Q: What does r2SCAN+rVV10 give for CsRb2Ca2Br7 (space group No. 139)?
A: The heat of formation is -2.2 eV/atom.